Simulation summary

Formula	Space group	System	Method	Remark	Result
Au2MgZn	P4/mmm	on the lattice of Au2AgZn	r2SCAN meta-GGA	without LO-TO splitting	highest Γ-point phonon frequency 234 cm^-1
FrAuS	#63	-	PET-MAD-S 1.6+D3(BJ) (machine-learned potential)	doubtful: it relaxed to a cell whose proportions differ from the given one's by over 8%; without LO-TO splitting	highest Γ-point phonon frequency 360 cm^-1
Rb4GaI5	I4	-	r2SCAN meta-GGA	-	unit-cell parameter a 11.46 Å; unit-cell edge length c 7.344 Å; D_calc 3.603 g cm⁻³; mean nearest-neighbour (NN) spacing 3.444 Å
VPt3	Pm-3m	-2% uniaxial strain along [111]	MEAM (force field)	-	E_strain 5.824 meV per atom; uniaxial tensile stress (negative in compression) -7.215 GPa